{"compound": "NiCuAl2", "space_group": "P4/mmm", "system": "(110) surface, 8.2 Å film", "method": "SevenNet-0 (machine-learned potential)", "surface energy [J m⁻²]": 1.0}
{"compound": "VW₈Mo₄ (101̄1)", "space_group": "R3̄m, no. 166", "system": "t_film = 7.6 Å", "method": "HSE06", "remark": "doubtful: it includes the strain energy of another functional's geometry", "surface energy [J m⁻²]": 4.0}
{"compound": "Sc₂SeS (112̄0)", "space_group": "P6₃/mmc, no. 194", "system": "t_film = 5.5 Å", "method": "r2SCAN", "surface energy [J m⁻²]": 1.1}
{"compound": "Mg₄NbRh₅ (101)", "space_group": "P4/mmm, no. 123", "system": "t_film = 12.2 Å", "method": "OFR2", "remark": "doubtful: it includes the strain energy of another functional's geometry", "surface energy [J m⁻²]": 2.0}
{"compound": "Ti₄Rh₅Al (101)", "space_group": "P4/mmm, no. 123", "system": "t_film = 5.7 Å", "method": "PBEsol", "surface energy [J m⁻²]": 2.5}
{"compound": "ScTi₄Rh₅ (101)", "space_group": "P4/mmm, no. 123", "system": "t_film = 11.7 Å", "method": "LDA", "remark": "doubtful: it includes the strain energy of another functional's geometry", "surface energy [J m⁻²]": 2.6}
{"compound": "Co₄InO₈ (001)", "space_group": "F4̄3m, no. 216", "system": "t_film = 8.1 Å", "method": "PET-OMat-S (machine-learned potential)", "surface energy [J m⁻²]": 0.6}
{"compound": "V₅GaGe₂ (101)", "space_group": "I4/mcm, no. 140", "system": "t_film = 10.6 Å", "method": "HSE06", "remark": "doubtful: it includes the strain energy of another functional's geometry", "surface energy [J m⁻²]": 2.1}